Computed values

When a two-dimensional structure of BGaNP is calculated with r2SCAN, the electron affinity χ is 3.87 eV.

When a (0 0 1) slab of Cu2SSeTeZr (C2/m) (7.0 Å slab) is calculated with r2SCAN, the electron affinity χ is 3.93 eV.